N2 on the Ru(0001) surface at a hexafluoroacetylacetonate precoverage of 1.3 nm⁻², 1.59 nm² cell, hfac: hexafluoroacetylacetonate by optB88-vdW//rev-vdW-DF2 (remark: the same calculation in rev-vdW-DF2 missed its lab check on clean surfaces; the clean surface's cell may differ in width) => coverage-induced change in adsorption energy from the clean surface (positive if weaker) -0.07 eV